Calculated properties

At the r2SCAN level, CuAg2Co2 (I4mm) (remark: doubtful: it relaxed to a cell whose proportions differ from the given one's by over 8%) shows a net moment of 0.75 μB/atom. According to LDA, AlCu5 (P2/m) (remark: doubtful: it includes the strain energy of another functional's geometry) has an energy of formation of -0.09 eV/atom. At the r2SCAN level, ZrPt2In (P4/mmm) shows a volume of 18.2 Å³/atom. At the optB86b-vdW level, Sr2CN2F2 (P-3m1) (remark: doubtful) shows a hole mass (harmonic mean over directions) of 6.082 m_e.